First-principles data

CdTe2Zn (space group R-3m, #166) by DFT (LDA) => formation energy from the elements -0.21 eV per atom
BaCa2S3 (space group P-3m1) by AM05 (remark: doubtful: it includes the strain energy of another functional's geometry) => formation energy from the elements -2.02 eV per atom
As3Ga2In2P (space group R3m, #160) by DFT-PBEsol => formation energy from the elements -0.24 eV per atom
AsGaNSb (space group R3m, #160) by DFT (LDA) => formation energy from the elements 0.04 eV per atom
CGeSn2 (space group P6_3mc, #186) by PET-OMat-S (machine-learned potential) => formation energy from the elements 0.64 eV per atom
Sr2VTeO6 (space group R-3m) by PBE+U => formation energy from the elements -2.42 eV per atom
Ba2La2Cr4O11 (space group Cmmm) by PBE+U => formation energy from the elements -2.91 eV per atom
Br3ClCs4 (space group Im-3m, #229) by r2SCAN+D4 => formation energy from the elements -2.19 eV per atom
CuNb (space group P-6m2, #187) by PET-OMat-S (machine-learned potential) => formation energy from the elements 0.25 eV per atom
PbSi3C3Sn (space group R3m) by vdW-DF-cx => formation energy from the elements 0.01 eV per atom
GeO4Si (space group C222_1, #20) by TPSS (remark: doubtful: it includes the strain energy of another functional's geometry) => formation energy from the elements -2.22 eV per atom
AgNiSi4 (space group P4/mmm, #123) by SevenNet-0 (machine-learned potential) => formation energy from the elements 0.02 eV per atom
CrMn2NSc (space group P4/mmm, #123) by PET-OMat-S (machine-learned potential) => formation energy from the elements -0.29 eV per atom
K2O18VW5 (space group Cmmm, #65) by PBE+U => formation energy from the elements -2.28 eV per atom
Al2NiRh (space group P4/mmm, #123) by DFT-PBE => formation energy from the elements -0.82 eV per atom
C5Si3Ti2 (space group P3m1, #156) by DFT-r2SCAN (remark: doubtful: it includes the strain energy of another functional's geometry) => formation energy from the elements -0.30 eV per atom
CrS4Ti (space group Cmmm, #65) by PET-OMat-S (machine-learned potential) => formation energy from the elements -0.80 eV per atom
GeSi (space group I2_12_12_1, #24) by DFT-PBEsol => formation energy from the elements 0.01 eV per atom
InLiSn (space group P6_3/mmc, #194) by PET-OMAD-S (machine-learned potential) => formation energy from the elements -0.20 eV per atom
O8Si3Sn (space group P-4, #81) by DFT-PBE => formation energy from the elements -2.37 eV per atom
As2Ga3Sb (space group I-4m2, #119) by revTPSS (remark: doubtful: it includes the strain energy of another functional's geometry) => formation energy from the elements -0.21 eV per atom
BaO6SnSrTi (space group P4mm, #99) by SevenNet-l3i5+D3(BJ) (machine-learned potential) => formation energy from the elements -2.76 eV per atom
GaO3Sc (space group C2/m, #12) by DFT-PBEsol => formation energy from the elements -2.72 eV per atom
CaSnPb2 (space group P4/mmm) by AM05 => formation energy from the elements -0.39 eV per atom